DFT results

Calculations on the SiHI$_3$* → SiI$_3$* + H* step on ZrSi$_2$(021) with Si termination and axes c < a < b with harmonic transition-state theory on RPBE//rev-vdW-DF2 (remark: the path may rise further; only an estimate, as no saddle converged) yield a log10 k$_b$ (s⁻¹ per site, unit coverages) at 300 °C of 1.5 and a log10 γ at 300 °C, γ = reaction probability per gas-surface collision of -10.3.
Calculations on the recoil ejection of F from the surface of hydroxylated α-cristobalite SiO$_2$(101) (4.9 OH/nm², as single silanols) with 0.6 HF/nm² added (T = 0 K, cell area A = 1.63 nm², E$_{recoil}$ = 8.628 eV, outward and ⊥ surface, F bound to 1 surface Si, height −1.62 Å relative to the topmost atom, single trajectory) with r2SCAN molecular dynamics yield a F rise (t = 63.34 fs) of 3.52 angstrom, a F rise (t = 76.84 fs) of 4.01 angstrom, a F rise (t = 91.84 fs) of 4.52 angstrom, a F rise (t = 106.84 fs) of 5.01 angstrom and a F rise (t = 123.34 fs) of 5.53 angstrom.